Simulation summary

Crystal & Symmetry & Theory & Remark & Result \\
\hline
trigonal Ga$_{5}$Al$_{3}$N$_{7}$As & P3m1, #156 & MACE-MPA-0 (machine-learned potential) & - & Voigt–Reuss–Hill shear modulus 68.63 GPa; E$_{Hill}$ 175.6 GPa; elastic stiffness constant C$_{11}$ 234.5 GPa; elastic stiffness constant C$_{12}$ 78.83 GPa; elastic stiffness constant C$_{13}$ 78.71 GPa; elastic stiffness constant C$_{33}$ 252.2 GPa \\
monoclinic intermetallic TaCrCoPt & P2/m, #10 & PBEsol+DMFT & - & largest persistent d-electron local moment in the paramagnet 1.163 μ_B; largest instantaneous d-shell magnetic moment 2.291 μ_B; mass enhancement m*/m 1.993 \\
orthorhombic magnesium zinc oxide (MgZn$_{3}$O$_{4}$) & Cmcm, #63 & rev-vdW-DF2 & doubtful: it includes the strain energy of another functional's geometry & heat of formation -1.88 eV per atom \\
Sc6AlN7 & Immm & DFT (PBEsol) & without LO-TO splitting & highest optical phonon frequency at Γ 688 cm⁻¹ \\